DFT results

crystal; symmetry; case; functional; lowest optical phonon at the zone centre (negative if imaginary) [cm⁻¹]
Li₂AuCl₃; P-3m1, trigonal; -; PET-OMAD-S (machine-learned potential); -84.20
LiC; Immm, orthorhombic; under biaxial strain of +3% in the (001) plane; MACE-MPA-0 (machine-learned potential); 266.9
Pd₅CaSe; P4/mmm, tetragonal; -; PBEsol; 87.70
H₄MgZnO₄; C2/m, monoclinic; +1.5% uniaxial deformation along [010]; PBE+D3(BJ); 142.1
delafossite copper indium oxide; -; under biaxial strain of -1.6% in the (11-20) plane; SevenNet-l3i5 (machine-learned potential); 120.0
Mg3SeTe2; Imm2; +1.5% biaxial strain in the (010) plane; CHGNet 0.3.0 (machine-learned potential); 41.98
trigonal GST-147; -; under biaxial strain of -2.4% in the (0001) plane; LDA; 20.38
SnSi₃; R3m, rhombohedral; +1.5% uniaxial deformation along [11-20]; PET-OMAD-S (machine-learned potential); 63.56
tetragonal tungsten disilicide; I4/mmm, tetragonal; (100) biaxial strain, ε_∥ = -1.5%, ε_⊥ = 0; revPBE; 262.1
W₃Ti₂Al₄; C222, orthorhombic; -; MACE-MPA-0 (machine-learned potential); -61.66
hexagonal delafossite ScCuO₂; -; under biaxial strain of -1.2% in the (10-10) plane; PBEsol; 41.15
CaTlBi; F-43m, cubic; -; PET-MAD-S 1.6 (machine-learned potential); 60.63